intermetallic Ir2AuGa2 (No. 127), Mössbauer hyperfine parameters of 197Au
functional: r2SCAN meta-GGA
Au Mössbauer ΔEQ: 1.17 mm/s
gold electric field gradient (Vzz): 11.0 ×10²¹ V/m²
quadrupole asymmetry parameter for gold: 0.00

intermetallic Hf6AuSn2 (No. 189), Mössbauer hyperfine parameters of 197Au
functional: r2SCAN meta-GGA
Au Mössbauer ΔEQ: 2.91 mm/s
gold electric field gradient (Vzz): 27.4 ×10²¹ V/m²
quadrupole asymmetry parameter for gold: 0.00

CaRuIrGe2 (I-4m2), 193Ir Mössbauer spectrum
functional: r2SCAN meta-GGA
Ir Mössbauer ΔEQ: 2.40 mm/s
iridium electric field gradient (Vzz): 15.6 ×10²¹ V/m²
quadrupole asymmetry parameter for iridium: 0.00

intermetallic Ta3PdAu (No. 107), Mössbauer hyperfine parameters of 197Au
functional: r2SCAN meta-GGA
Au Mössbauer ΔEQ: -1.29 mm/s
gold electric field gradient (Vzz): -12.2 ×10²¹ V/m²
quadrupole asymmetry parameter for gold: 0.00

intermetallic HfNiIrGa (No. 216), Mössbauer hyperfine parameters of 193Ir
functional: r2SCAN meta-GGA
Ir Mössbauer ΔEQ: 0.18 mm/s
iridium electric field gradient (Vzz): 1.16 ×10²¹ V/m²
quadrupole asymmetry parameter for iridium: 0.00

Br2 Cl1 Ir1 (No. 12), Mössbauer hyperfine parameters of 193Ir
functional: r2SCAN+rVV10
Ir Mössbauer ΔEQ: 0.52 mm/s
iridium electric field gradient (Vzz): 3.35 ×10²¹ V/m²
quadrupole asymmetry parameter for iridium: 0.19

Ti3Au4Sn4 (I-42m), 197Au Mössbauer spectrum
functional: r2SCAN meta-GGA
Au Mössbauer ΔEQ: 0.50 mm/s
gold electric field gradient (Vzz): 4.71 ×10²¹ V/m²
quadrupole asymmetry parameter for gold: 0.12

Au1 La1 S1 Se2 Sr1 (No. 63), Mössbauer hyperfine parameters of 197Au
functional: r2SCAN+rVV10
Au Mössbauer ΔEQ: -0.91 mm/s
gold electric field gradient (Vzz): -7.57 ×10²¹ V/m²
quadrupole asymmetry parameter for gold: 0.90